amorphous In-Ga-Zn oxide (In:Ga:Zn = 3:1:1), O atom (neighbours In at 2.01 Å (which has 4 O), In at 2.14 Å (5 O), In at 2.24 Å (6 O); 2.52 Å from the defect) at an O vacancy (charge 0; the missing O was bonded to 2 In and 1 Ga; nearest metals In at 1.6 Å, Ga at 1.7 Å, In at 2.2 Å, In at 3.1 Å and Zn at 3.5 Å); LAK on r2SCAN geometries (remark: such values missed their lab check; a learned potential made the glass; the sign means little, as η is near 1); electric quadrupole coupling constant C_Q of the O-17 nucleus: 2.67 MHz; EFG asymmetry parameter η: 0.99
amorphous ternary oxide containing indium and gallium in a mole ratio of 2 to 1, O atom (bonded to 3 In and 1 Ga; 3.24 Å from the defect) at an O vacancy holding one H (charge +1; as H on metal; the missing O was bonded to 3 In and 1 Ga; nearest metals In at 2.2 Å, In at 2.2 Å, In at 2.2 Å, Ga at 2.3 Å and Ga at 4.0 Å); HSE06 on r2SCAN geometries (remark: such values missed their lab check; a learned potential made the glass); electric quadrupole coupling constant C_Q of the O-17 nucleus: 2.16 MHz
amorphous In-Zn oxide (In:Zn = 1:3), O atom (bonded to 4 Zn; 3.33 Å from the defect) at an O vacancy holding one H (charge -1; as H on metal; the missing O was bonded to 3 In and 1 Zn; nearest metals Zn at 1.8 Å, In at 1.9 Å, Zn at 2.0 Å, In at 2.8 Å and In at 3.7 Å); HSE06 on r2SCAN geometries (remark: such values missed their lab check; a learned potential made the glass; it may ionize in a larger cell; metals trap two of the electrons, and in HSE06 such forms are almost never as stable as charge +1; includes a lasting rearrangement of the glass); electric quadrupole coupling constant C_Q of the O-17 nucleus: -2.11 MHz
In-Ga-Zn oxide (amorphous, 4:1:1 metal atomic ratio), O atom (bonded to 2 In and 2 Ga at 1.84 to 2.50 Å), pristine, quenched model 6; HSE06 on r2SCAN geometries (remark: such values missed their lab check; a learned potential made the glass; the sign means little, as η is near 1); electric quadrupole coupling constant C_Q of the O-17 nucleus: 3.64 MHz
In-Ga-Zn oxide (amorphous, 1:3:2 metal atomic ratio), O atom (bonded to 1 In, 1 Ga and 1 Zn at 1.83 to 2.24 Å), pristine, quenched model 8; HSE06 on r2SCAN geometries (remark: such values missed their lab check; a learned potential made the glass); electric quadrupole coupling constant C_Q of the O-17 nucleus: -5.35 MHz
amorphous ternary oxide containing indium and zinc in a mole ratio of 5 to 1, O atom (bonded to 1 In and 2 Zn; 2.69 Å from the defect) at interstitial H (charge -1; as H on metal; nearest metals Zn at 1.7 Å, In at 2.2 Å, In at 2.4 Å, Zn at 3.1 Å and In at 3.1 Å); r2SCAN meta-GGA (remark: such values missed their lab check; a learned potential made the glass; usually not the lowest form at this charge; includes a lasting rearrangement of the glass); electric quadrupole coupling constant C_Q of the O-17 nucleus: 3.15 MHz; EFG asymmetry parameter η: 0.80
In-Ga-Zn oxide (amorphous, 3:2:1 metal atomic ratio), O atom (bonded to 2 In and 1 Ga; 3.09 Å from the defect) at an O vacancy holding one H (charge -1; as H on metal; the missing O was bonded to 2 In and 2 Ga; nearest metals Ga at 1.7 Å, Ga at 1.9 Å, In at 2.9 Å, In at 3.4 Å and In at 3.4 Å); r2SCAN meta-GGA (remark: such values missed their lab check; a learned potential made the glass; it may ionize in a larger cell; metals trap two of the electrons, and in HSE06 such forms are almost never as stable as charge +1; includes a lasting rearrangement of the glass); electric quadrupole coupling constant C_Q of the O-17 nucleus: 4.70 MHz; EFG asymmetry parameter η: 0.49
amorphous ternary oxide containing indium and gallium in a mole ratio of 1 to 2, O atom (bonded to 1 In and 2 Ga; 3.10 Å from the defect) at an O vacancy (charge 0; the missing O was bonded to 1 In and 2 Ga; nearest metals In at 1.7 Å, Ga at 1.8 Å, Ga at 2.8 Å, Ga at 3.1 Å and In at 3.3 Å); r2SCAN meta-GGA (remark: such values missed their lab check; a learned potential made the glass; includes a lasting rearrangement of the glass); electric quadrupole coupling constant C_Q of the O-17 nucleus: 4.27 MHz; EFG asymmetry parameter η: 0.64